Simulation summary

Crystal & Case & Method & Remark & ¹⁷O Fermi contact term [MHz] & ¹⁷O hyperfine coupling Axx (smallest-magnitude principal value) [MHz] & Principal ¹⁷O hyperfine coupling constant of intermediate magnitude [MHz] & Largest-magnitude principal value of the ¹⁷O hyperfine tensor [MHz] \\
\hline
amorphous Ga-Zn oxide (Ga:Zn = 1:5) & O atom (neighbours Ga at 1.82 Å (which has 3 O), Zn at 1.94 Å (4 O), Zn at 2.02 Å (4 O); 5.92 Å from the defect) at an O vacancy holding one H (charge 0; as H on metal; the missing O was bonded to 1 Ga and 3 Zn; nearest metals Ga at 1.7 Å, Zn at 2.2 Å, Zn at 2.3 Å, Zn at 2.7 Å and Zn at 3.3 Å) & LAK on r²SCAN geometries & not checked against measurements; a learned potential made the glass; it may ionize in a larger cell; this form is never the stable one in HSE06 & -49.3 & -32.3 & -32.8 & -82.8 \\
non-crystalline InGaZnO4 formed by cooling at 3 kelvin per picosecond & O atom (neighbours Zn at 2.05 Å (which has 4 O), In at 2.13 Å (5 O), In at 2.18 Å (5 O), In at 2.27 Å (4 O); 2.99 Å from the defect) at an O vacancy (charge +1; the missing O was bonded to 3 In; nearest metals In at 2.1 Å, In at 2.2 Å, In at 2.3 Å, Zn at 2.9 Å and Ga at 3.4 Å) & HSE06 on r²SCAN geometries & not checked against measurements; a learned potential made the glass; this form is never the stable one in HSE06 & -132 & -117 & -119 & -159 \\
amorphous indium gallium zinc oxide with an atomic ratio of In:Ga:Zn = 1:3:6 & O atom (neighbours Ga at 1.80 Å (which has 3 O), Ga at 1.89 Å (4 O), Zn at 2.13 Å (4 O); 2.6 Å from the defect) at an O vacancy (charge +1; the missing O was bonded to 1 Ga and 3 Zn; nearest metals Ga at 1.8 Å, Zn at 1.9 Å, Zn at 2.1 Å, Zn at 2.6 Å and Ga at 3.1 Å) & HSE06 on r²SCAN geometries & not checked against measurements; a learned potential made the glass; this form is never the stable one in HSE06 & -101 & -85.0 & -86.0 & -132 \\
amorphous indium gallium zinc oxide with an atomic ratio of In:Ga:Zn = 1:1:2 & O atom (neighbours Zn at 1.93 Å (which has 3 O), Zn at 1.97 Å (4 O), Zn at 1.98 Å (3 O), Zn at 2.07 Å (4 O); 6.03 Å from the defect) at an O vacancy holding one H (charge 0; as H on metal; the missing O was bonded to 1 In, 1 Ga and 2 Zn; nearest metals Zn at 1.9 Å, Ga at 2.0 Å, In at 2.1 Å, Zn at 2.3 Å and Zn at 3.4 Å) & HSE06 on r²SCAN geometries & not checked against measurements; a learned potential made the glass; it may ionize in a larger cell; this form is never the stable one in HSE06 & -54.3 & -46.4 & -46.7 & -69.8 \\
amorphous indium gallium zinc oxide with an atomic ratio of In:Ga:Zn = 4:2:3 & O atom (neighbours In at 2.16 Å (which has 5 O), In at 2.17 Å (4 O), In at 2.25 Å (6 O), In at 2.33 Å (6 O); 2.86 Å from the defect) at an O vacancy (charge +1; the missing O was bonded to 3 In and 1 Zn; nearest metals Zn at 2.0 Å, In at 2.1 Å, In at 2.5 Å, In at 3.0 Å and Zn at 3.6 Å) & r²SCAN & not checked against measurements; a learned potential made the glass; it may ionize in a larger cell; this form is never the stable one in HSE06 & -92.0 & -81.0 & -81.0 & -114 \\
amorphous indium gallium oxide with an atomic In:Ga ratio of 2:1 & O atom (neighbours Ga at 1.86 Å (which has 4 O), In at 2.14 Å (5 O), In at 2.24 Å (7 O), In at 2.26 Å (4 O); 2.97 Å from the defect) at an O vacancy (charge +1; the missing O was bonded to 2 In and 1 Ga; nearest metals In at 1.8 Å, In at 2.1 Å, Ga at 2.6 Å, Ga at 3.2 Å and Ga at 3.4 Å) & LAK on r²SCAN geometries & not checked against measurements; a learned potential made the glass; this form is never the stable one in HSE06 & -45.5 & -37.9 & -38.2 & -60.2 \\
amorphous gallium zinc oxide with an atomic Ga:Zn ratio of 1:1 & O atom (neighbours Ga at 1.82 Å (which has 4 O), Ga at 1.84 Å (3 O), Zn at 2.03 Å (4 O); 2.61 Å from the defect) at an O vacancy (charge +1; the missing O was bonded to 2 Ga and 1 Zn; nearest metals Zn at 1.5 Å, Ga at 1.8 Å, Ga at 3.0 Å, Ga at 3.1 Å and Ga at 3.3 Å) & HSE06 on r²SCAN geometries & not checked against measurements; a learned potential made the glass; this form is never the stable one in HSE06 & -48.9 & -35.1 & -35.7 & -75.8 \\
amorphous In-Ga-Zn oxide (In:Ga:Zn = 1:2:1) & O atom (neighbours Ga at 1.86 Å (which has 3 O), Zn at 1.93 Å (4 O), In at 2.06 Å (5 O); 3.09 Å from the defect) at an O vacancy (charge +1; the missing O was bonded to 2 Ga and 1 Zn; nearest metals Zn at 1.8 Å, Ga at 1.9 Å, Ga at 2.3 Å, Ga at 2.9 Å and Ga at 3.6 Å) & r²SCAN & not checked against measurements; a learned potential made the glass; this form is never the stable one in HSE06 & -53.2 & -42.7 & -43.1 & -73.7 \\
amorphous indium gallium zinc oxide with an atomic ratio of In:Ga:Zn = 1:3:2 & O atom (neighbours Ga at 1.83 Å (which has 4 O), Zn at 1.89 Å (4 O), Zn at 1.91 Å (4 O); 2.87 Å from the defect) at an O vacancy (charge +1; the missing O was bonded to 2 Ga and 2 Zn; nearest metals Zn at 1.4 Å, Ga at 1.8 Å, Zn at 2.3 Å, Ga at 2.3 Å and Ga at 3.4 Å) & LAK on r²SCAN geometries & not checked against measurements; a learned potential made the glass; this form is never the stable one in HSE06 & -39.9 & -28.4 & -28.6 & -62.6 \\
amorphous indium gallium zinc oxide with an atomic ratio of In:Ga:Zn = 3:1:1 & O atom (neighbours Ga at 1.97 Å (which has 5 O), Zn at 1.98 Å (4 O), Zn at 2.10 Å (5 O), In at 2.15 Å (4 O); 3.22 Å from the defect) at an O vacancy holding one H (charge 0; as H on metal; the missing O was bonded to 3 In; nearest metals In at 1.9 Å, In at 2.1 Å, In at 2.5 Å, Zn at 2.6 Å and In at 3.6 Å) & r²SCAN & not checked against measurements; a learned potential made the glass; this form is never the stable one in HSE06 & -33.3 & -17.1 & -17.2 & -65.6 \\
amorphous gallium zinc oxide with an atomic Ga:Zn ratio of 2:1 & O atom (neighbours Ga at 1.88 Å (which has 4 O), Ga at 1.93 Å (3 O), Zn at 2.10 Å (5 O), Zn at 2.19 Å (4 O); 2.89 Å from the defect) at an O vacancy holding one H (charge 0; as H on metal; the missing O was bonded to 2 Ga and 1 Zn; nearest metals Ga at 1.7 Å, Ga at 2.1 Å, Zn at 2.2 Å, Ga at 3.1 Å and Ga at 3.3 Å) & LAK on r²SCAN geometries & not checked against measurements; a learned potential made the glass; it may ionize in a larger cell; this form is never the stable one in HSE06 & -81.0 & -70.0 & -70.0 & -103 \\
amorphous indium gallium zinc oxide with an atomic ratio of In:Ga:Zn = 2:1:1 & O atom (neighbours Ga at 2.08 Å (which has 4 O), In at 2.10 Å (5 O), In at 2.14 Å (5 O), In at 2.35 Å (6 O); 2.44 Å from the defect) at an O vacancy holding two H (charge +1; as two H on metals; the missing O was bonded to 1 In, 1 Ga and 1 Zn; nearest metals Zn at 1.7 Å, Ga at 2.0 Å, In at 2.3 Å, Ga at 2.8 Å and Zn at 3.6 Å) & r²SCAN & a learned potential made the glass; the structure isn't a minimum in HSE06; this form is never the stable one in HSE06 & -21.9 & -10.2 & -10.3 & -45.0 \\
amorphous Ga2O3 & O atom (neighbours Ga at 1.93 Å (which has 5 O), Ga at 1.97 Å (4 O), Ga at 1.99 Å (5 O); 2.79 Å from the defect) at an O vacancy (charge +1; the missing O was bonded to 3 Ga; nearest metals Ga at 1.7 Å, Ga at 1.9 Å, Ga at 2.5 Å, Ga at 3.0 Å and Ga at 3.5 Å) & LAK on r²SCAN geometries & not checked against measurements; a learned potential made the glass; this form is never the stable one in HSE06 & -49.4 & -39.1 & -39.3 & -69.8 \\
amorphous indium zinc oxide with an atomic In:Zn ratio of 2:1 & O atom (neighbours Zn at 2.10 Å (which has 4 O), In at 2.10 Å (5 O), In at 2.15 Å (5 O); 3.13 Å from the defect) at an O vacancy (charge +1; the missing O was bonded to 4 In; nearest metals In at 1.7 Å, In at 2.4 Å, In at 2.5 Å, In at 2.8 Å and Zn at 3.6 Å) & r²SCAN & not checked against measurements; a learned potential made the glass; it may ionize in a larger cell; this form is never the stable one in HSE06 & -55.6 & -42.9 & -44.0 & -79.7 \\
amorphous indium gallium zinc oxide with an atomic ratio of In:Ga:Zn = 1:4:1 & O atom (neighbours Ga at 1.90 Å (which has 4 O), Ga at 1.91 Å (3 O), Zn at 2.07 Å (3 O), Zn at 2.20 Å (4 O); 2.7 Å from the defect) at an O vacancy holding one H (charge 0; as H on metal; the missing O was bonded to 1 In, 1 Ga and 2 Zn; nearest metals Zn at 1.7 Å, Zn at 1.9 Å, Ga at 2.2 Å, In at 2.4 Å and Ga at 3.5 Å) & HSE06 on r²SCAN geometries & not checked against measurements; a learned potential made the glass; this form is never the stable one in HSE06 & -82.0 & -71.0 & -71.0 & -104 \\
amorphous In-Ga-Zn oxide (In:Ga:Zn = 2:3:1) & O atom (neighbours Ga at 1.85 Å (which has 5 O), Zn at 2.11 Å (4 O), In at 2.14 Å (4 O), Zn at 2.16 Å (4 O); 3.32 Å from the defect) at an O vacancy (charge +1; the missing O was bonded to 1 In, 1 Ga and 1 Zn; nearest metals In at 1.9 Å, Zn at 2.3 Å, Ga at 2.6 Å, In at 3.0 Å and In at 3.2 Å) & HSE06 on r²SCAN geometries & not checked against measurements; a learned potential made the glass; this form is never the stable one in HSE06 & -34.7 & -25.4 & -25.6 & -53.1 \\